DFT results

formula, space group, case, functional, remark, result
[Al(CH3CH(CH2)CH3)2F] adsorbed on a γ-TiAl(110) slab terminated by Al atoms, -, -, optB88-vdW//rev-vdW-DF2, the same calculation in rev-vdW-DF2 missed its lab check on binding energies, "harmonic-oscillator adsorption free energy at 10 Pa, 200 °C -0.29 eV; harmonic-oscillator adsorption free energy at 10 Pa, 300 °C 0.01 eV; harmonic-oscillator adsorption free energy at 10 Pa, 400 °C 0.31 eV"
SiBr3 adsorbed on Si-terminated ZrSi2(021) (axes c < a < b), -, -, optB88-vdW//rev-vdW-DF2, the same calculation in rev-vdW-DF2 missed its lab check, formation energy w.r.t. HBr(g) + SiH4(g) + H2(g) -3.69 eV
carbon at the coincidence-lattice interface between Mo(110) and the Si-terminated (111) face of cubic 3C-SiC, -, "most stable site, one solute atom per 0.84 nm², matched at 6:5 surface cells, rotated by 19.5°, SiC strained by 2.3% and 0.2%", r2SCAN, "an idealized interface, with no sites tried inside the SiC", solute-to-nearest-Mo distance for the C solute 2.03 Å; q_Bader of the C solute -1.48 e; V_Vor(C solute) 9.7 Å3
Ga-Zn-O in the amorphous phase (Ga:Zn at. ratio 1:1), -, "O atom (bonded to 2 Ga; to 2 Ga and 1 Zn without the defect; 2.91 Å from the defect) at an O vacancy (charge +2; the missing O was bonded to 2 Ga and 2 Zn; nearest metals Ga at 2.5 Å, Zn at 2.6 Å, Zn at 3.0 Å, Ga at 3.1 Å and Zn at 3.1 Å)", LAK on r2SCAN geometries, such values missed their lab check; a learned potential made the glass, C_Q (e²qQ/h) of ¹⁷O -4.83 MHz
one N atom replacing one O atom in amorphous In-Ga-Zn oxide (In:Ga:Zn atomic ratio 2:3:1), -, "at an O site originally bonded to Ga at 1.91 Å, Zn at 1.95 Å, Zn at 1.98 Å, In at 2.20 Å", HSE06, "a learned potential made the glass; not checked against measurements, and a related check on crystals missed; one site in one model", "O vacancy filling energy relative to ½N2 (q = 0 empty, q = -1 filled, E_F at the CBM, negative if exothermic) -0.22 eV; O vacancy filling energy relative to ½N2 (q = +2 empty, q = -1 filled, E_F at the CBM, negative if exothermic) -1.19 eV"
"NH2/NH-terminated β-Si3N4(0001) (6.0 NH2 nm⁻², 6.0 NH nm⁻²)", -, "band of the bend of NH bonded to two Si (mixed with the wag of NH2 bonded to Si; the lower in wavenumber of 2 such; one mode per cell) at the reacting site after the step N-H* + MoCl5 → N-MoCl4* + HCl, 1.5 nm² cell", PBEsol, "such values missed their lab check in r2SCAN+rVV10; the product may have lower forms; less sure, as it couples to atoms that were held", band position (harmonic approximation) 701 cm^-1
elementary step RhH(PF3)2* + * → Rh(PF3)2* + H* on Rh(111), -, -, r2SCAN+rVV10//rev-vdW-DF2, this method puts whole depositions too far uphill; a bond is so stretched that an adsorbate may be little more than its pieces; a ligand is bound by another atom than usual; the slab's lower magnetic state isn't used, Δ_rE for separately adsorbed species 0.16 eV
isolated neutral Ni–Hg atom pair, -, "lowest electronic state found, positive if the Hg end is positive", scalar-relativistic r2SCAN, -, dipole moment μ at an interatomic distance of 0.35 Å -3.94 D; dipole moment μ at an interatomic distance of 0.4 Å -1.78 D; dipole moment μ at an interatomic distance of 0.45 Å 0.42 D; dipole moment μ at an interatomic distance of 0.5 Å 1.73 D; dipole moment μ at an interatomic distance of 0.6 Å 2.68 D; dipole moment μ at an interatomic distance of 0.7 Å 3.09 D
single Cd atom on freestanding pristine monolayer InSe, -, where it lands, r2SCAN+rVV10, -, net Bader charge of Cd 0.09 e; Cd magnetic moment (Hirshfeld) 0.00 μ_B; total spin magnetic moment 0 μ_B; minimum Cd–Se distance 3.48 Å
O vacancy occupied by two H in amorphous In-Ga-Zn oxide with In:Ga:Zn = 1:2:1, -, mean over sites, HISS + transition-state theory with r2SCAN prefactors, a learned potential made the glass; not checked against measurements; a larger cell would probably lower r2SCAN's barrier at some sites, "log10 of the rate per second for two metal-bound H converting to H2, lowest-barrier path, charge 0, at 100 °C -6.1; log10 of the rate per second for two metal-bound H converting to H2, lowest-barrier path, charge 0, at 250 °C -0.7; log10 of the rate per second for two metal-bound H converting to H2, lowest-barrier path, charge 0, at 400 °C 2.3"
the gas-phase abstraction MoO2I2 + SiH3 → MoO2I + SiH3I, -, -, collision-limit rate theory on r2SCAN-D4//ωB97X-D3(BJ), "not checked against measurements; no saddle was found, and the real rate may be far lower", decadic logarithm of an upper limit on the reaction rate constant in cm³ per molecule per second at 100 °C in the high-pressure limit -9.4; decadic logarithm of an upper limit on the reaction rate constant in cm³ per molecule per second at 200 °C in the high-pressure limit -9.4; decadic logarithm of an upper limit on the reaction rate constant in cm³ per molecule per second at 300 °C in the high-pressure limit -9.3; decadic logarithm of an upper limit on the reaction rate constant in cm³ per molecule per second at 400 °C in the high-pressure limit -9.3
Ti in place of one Ru atom 0.7 Å below the Ru(10-10) surface, -, -, RPBE on rescaled rev-vdW-DF2 geometries, the same calculation in rev-vdW-DF2 missed its lab check on pure metals, energy to replace one ruthenium atom with titanium using the elemental solids as reservoirs -1.47 eV; energy change on moving the impurity to this site from an equivalent site 4.6 Å below the surface -0.43 eV
interstitial H near the interface of Al2O3 on As-terminated In0.5Ga0.5As(001), -, "1.2 Å into the In0.5Ga0.5As from interface 2, the lower As-terminated (001) face of In0.5Ga0.5As against Al2O3, bonded to 1 As at charge +1, bonded to 1 As at charge -1", HSE06, one site in one model; one charge is only metastable; includes a wider rearrangement of the stack; this method missed its lab check, "ε(+1/-1) − E_VBM, In0.5Ga0.5As 0.67 eV; E_c − E(+1/-1), In0.5Ga0.5As -0.15 eV; E_t − E_v (+1/-1), a-Al2O3 4.24 eV; E_C − E_t (+1/-1, a-Al2O3) 1.19 eV"
otherwise H-covered Si(001)-2×1, -, "reaction SiH3CH3(g) → SiH3* + CH3* (dissociative adsorption; SiH3 goes to the Ge atom and CH3 to the Si atom) at the two atoms of one dimer (bare Si and bare Ge), 2.36 nm² cell", transition-state theory on HSE06-D3(BJ)//r2SCAN+rVV10, r2SCAN+rVV10 missed its lab check on barriers, "log₁₀ of the first-order rate constant for reaction from the adsorbed state, in s⁻¹, at 800 °C 5.6; log₁₀ of the first-order rate constant for reaction from the adsorbed state, in s⁻¹, at 1000 °C 6.6"
the aqueous cleavage of the Sn-O bond of Sn(OH)3-OSn(OH)3 (a cluster model of SnO2) by HF2⁻, -, "no further explicit waters, etchant at 1 mol/L, a path on which the metal first binds the new group", LC-ωPBE-D3(BJ)/SMD//B3LYP-D4, "this method missed its lab check; the change with temperature is unreliable; the metal has fewer neighbors than in many solids, so may react far more easily than its film; the metal may hold too few waters; with so few waters the separated reactants lie too high, so the etchant seems too reactive; ωB97M-V's barriers on metals are below measured ones; forms with a further bridge, which can be much lower, were left out", log10 of the per-bond transition state theory rate in s⁻¹ at 80 °C in 1 M etchant -3.2
reaction 1/2 [IrCl3]2(g) + 1/2 B2H6(g) → Ir(s) + BCl3(g) + 3/2 H2(g), -, -, r2SCAN+rVV10//rev-vdW-DF2, "this method missed its lab check, putting depositions too far uphill", electronic contribution to the reaction energy -3.35 eV; reaction Gibbs energy at 200 °C with all gaseous species at partial pressures of 1 bar -4.36 eV; reaction Gibbs energy at 300 °C with all gaseous species at partial pressures of 1 bar -4.52 eV; reaction Gibbs energy at 400 °C with all gaseous species at partial pressures of 1 bar -4.70 eV
H3PO4 + Hf(OH)3(OHfF(OH)2) → P(O)(OH)2(OHfF(OH)2) + Hf(OH)4 (in aqueous solution), -, "undissociated molecules at 1 mol/L in pure water, no explicit solvent", r2SCAN-D4/SMD//B3LYP-D4, checked against only a few measurements, free-energy change ΔG from reactants to products at 25 °C -11.3 kJ/mol
densified a-SiO2, -, one NH3 molecule, transition-state theory on r2SCAN on r2SCAN+rVV10 geometries, "not checked against measurements; the glass is a bond-switching model; may hold only below about 10^5 Pa; uncertain by an order of magnitude or more; a real film may be far more permeable; in some cells a lower path may be missing, or one of the path's saddles is unconfirmed, so the barrier may be too low", "log10 permeability in mol/(m s Pa) at 25 °C (dilute-gas limit, median of 5 cells) -39.2"
gas-phase ion-pair formation e⁻ + BMe(NEtMe) → B(NEtMe)⁺ + CH3⁻ + e⁻, -, -, ωB97M-V//ωB97X-D3(BJ), not checked against measurements, thermodynamic threshold energy at 0 K 10.88 eV
"dissociative electron ionisation of an isolated CH2ClBr molecule giving neutral CHClBr, H⁺ and 2 outgoing electrons", -, -, r2SCAN-D4//ωB97X-D3(BJ), -, thermodynamic threshold energy at 0 K 17.45 eV
O-terminated TiN(111) with 1 ML O on the sites of the next N layer and H on 1/3 of the O atoms, -, "reaction O-H* + hexyne → O-(hexyne·H)* (hexyne = 3-hexyne), 0.93 nm² cell, gas at 10 Pa", transition-state theory on optB88-vdW//r2SCAN+rVV10, r2SCAN+rVV10 missed its lab check on sticking probabilities; a higher saddle may lie on the way; its electronic state is in doubt, "Arrhenius E_a of the reaction from the adsorbed state at 250 °C 0.78 eV; common logarithm of the forward reaction rate coefficient (per second, from the adsorbed state) at 250 °C 5.0; log10 of the rate constant of the reverse reaction in s⁻¹ at 250 °C 2.2; log10 of the site-normalised forward rate (s⁻¹) at 250 °C, reverse step neglected 0.5"
cubic Y2O3, Ia-3, "interstitial Ti, with the pure elements as reservoirs", rev-vdW-DF2 with HSE06 band edges, a lower state may be missing; an unsure finite-size correction; not checked against measurements, energy of defect formation with the Fermi level at the gap centre 0.79 eV; favored charge state for the Fermi level at the gap center 3 e
"amorphous mixed oxide of indium, gallium and zinc in the atomic proportions 3:2:1", -, "12 non-hydroxyl O atoms (those within 4 Å of the defect) at interstitial H (charge -1; as a hydroxyl; nearest metals Ga at 2.4 Å, Zn at 2.6 Å, In at 2.7 Å, Ga at 2.8 Å and In at 2.9 Å)", r2SCAN, "not checked against measurements; a learned potential made the glass; it may ionize in a larger cell; metals trap two of the electrons, and in HSE06 such forms are almost never as stable as charge +1; without the cell's charged background, about 0.2 eV higher per unit of positive charge", mean initial-state O 1s core-level shift (CLS) in binding energy vs. the same atoms without the defect 0.10 eV
CF2C(O)CHC(CF3)O adsorbed on Cu(111), -, -, optB88-vdW//rev-vdW-DF2, the same calculation in rev-vdW-DF2 missed its lab check, "energy of formation from H2O(g), CH4(g), HF(g) and H2(g) 9.32 eV"